BaZn2GeAs in I4mm by DFT-LDA → average volume per atom 20.9 Å³/atom
HfRh2Ni in P4/mmm by r2SCAN+rVV10 → average volume per atom 14.1 Å³/atom
LuZr2N3 in P-3m1 by optB86b-vdW+U → average volume per atom 12.3 Å³/atom
BaRh2Sb in R-3m by SG4 → average volume per atom 23.9 Å³/atom
VNb2W3 in P4/mmm by DFT (PBEsol) → average volume per atom 15.7 Å³/atom
TaTi2Mo9 in Immm by r2SCAN+SOC → average volume per atom 15.7 Å³/atom
SrCaPt3Zn in R3m by r2SCAN meta-GGA → average volume per atom 19.1 Å³/atom
Mo6AlGe in Pm-3 by r2SCAN+rVV10 → average volume per atom 15.0 Å³/atom